Simulation summary

At the HSE06 on r2SCAN geometries level, an O atom (bonded to 1 In, 1 Ga and 1 Zn; 2.81 Å from the defect) at an O vacancy (charge +2; the missing O was bonded to 1 Ga and 2 Zn; nearest metals Zn at 2.2 Å, Ga at 2.5 Å, Zn at 2.8 Å, Ga at 3.1 Å and Ga at 3.5 Å) in amorphous InGaZnO4 (remark: such values missed their lab check; a learned potential made the glass) shows a C_Q(¹⁷O) of 2.89 MHz.